Simulation summary

Q: What does DFT (PBEsol) give for monoclinic CGa3NP2Si (space group Pm, No. 6)?
A: The formation energy is -0.19 eV/atom.